Computed values

At the ωB97X-D3(BJ) level, the reactant complex of the gas-phase protolysis Rh(C2H4)2Cp + CH3C(O)OH → Rh(CH3C(O)O)(C2H4)2 + CpH (singlet) shows an interatomic distance R(Rh-C) for the bond cleaved during the reaction of 2.19 Å, a Mayer bond order of the Rh–C bond broken in the reaction of 1.95, an interatomic distance R(H-O) for the bond cleaved during the reaction of 0.99 Å, a Mayer bond order of the H–O bond broken in the reaction of 0.89, a Rh–O distance (bond formed in the reaction) of 3.49 Å and a MBO(Rh–O) for the bond formed during the reaction of 0.00. At the ωB97X-D3(BJ) level, the reactant complex of the gas-phase protolysis Rh(EtCp)(chd) + HCOOH → Rh(HCOO)(chd) + EtCpH (singlet; EtCpH: 1-ethylcyclopentadiene, chd: 1,3-cyclohexadiene) shows an interatomic distance R(Rh-C) for the bond cleaved during the reaction of 2.20 Å, a Mayer bond order of the Rh–C bond broken in the reaction of 1.88, an interatomic distance R(H-O) for the bond cleaved during the reaction of 0.99 Å, a Mayer bond order of the H–O bond broken in the reaction of 0.89, a Rh–O distance (bond formed in the reaction) of 3.50 Å and a MBO(Rh–O) for the bond formed during the reaction of 0.00.